Simulation summary

When the (11-20) surface of AlBiO3 (R-3) (10.1 Å film) is calculated with PBE+D3(BJ), the electron affinity is 3.41 eV.
We ran LDA+U on a sheet of orthorhombic CrOCl (Pmmn) (1 layer thick) and found that its electron affinity is 5.45 eV.
When trigonal BeZn<sub>2</sub>SSe<sub>2</sub> (11-20) (P3m1) (3.8 Å thick) is calculated with GGA-PBEsol, the electron affinity is 3.06 eV.
We ran GGA-PBEsol on Ruddlesden–Popper KLaTiO<sub>4</sub> (100) (3.8 Å thick) and found that its electron affinity is 1.72 eV.
We ran HSE on a sheet of trigonal InGaS<sub>2</sub> (P3m1) (4L) (remark: doubtful) and found that its electron affinity is 4.77 eV.
We ran GGA-PBE on a neutral S-on-Ga antisite in a sheet of GaS (36-atom cell) (remark: doubtful) and found that its electron affinity is 5.91 eV.
When a sheet of rhombohedral BiI3 (R-3) (1 layer) is calculated with vdW-DF, the electron affinity is 3.90 eV.
We ran PBE+D3 on a sheet of monoclinic BiSb<sub>3</sub>Te<sub>6</sub> (Pm) (1 layer thick) and found that its electron affinity is 4.13 eV.